Calculated properties

## zeta′-Ag2Ga
r²SCAN results
first-neighbor distance r(Ag–Ga): 2.71 Å

## Mn3NiIr12 (P4/mmm, no. 123)
r²SCAN results
mean Bader basin volume V_Bader of Mn: 8.9 Å³
mean Bader basin volume V_Bader of Ni: 9.5 Å³
mean Bader basin volume V_Bader of Ir: 15.4 Å³

## Rb2HgPaCl6 (R3)
r²SCAN+rVV10 results
volume: 39.2 Å^3/atom

## TlGaMo2O8 (P-3m1)
r²SCAN results
volume: 17.0 Å^3/atom

## RbC10 (Im-3, no. 204)
r²SCAN results
electric field gradient Vzz at Rb: -2.92 ×10²¹ V/m²
asymmetry parameter of the electric field gradient at Rb: 0.99
magnitude of the Rb quadrupole coupling constant: 9.44 MHz
highest ν_NQR(Rb): 5.44 MHz

## YRh2Si (P63/mmc, no. 194)
r²SCAN results
mean Bader basin volume V_Bader of Y: 14.7 Å³
mean Bader basin volume V_Bader of Rh: 19.5 Å³
mean Bader basin volume V_Bader of Si: 12.4 Å³

## Sc9GaAl2 (P4/mmm, no. 123)
r²SCAN results
per-atom electron population of the occupied Al(3p) states: 2.8
DOS-weighted average of E − EF over occupied Al 3p states: -1.85 eV

## K3NaIn2Br6 (C2/m)
r²SCAN+rVV10 results
magnitude of the In quadrupole coupling constant: 12.5 MHz
highest ν_NQR(In): 2.08 MHz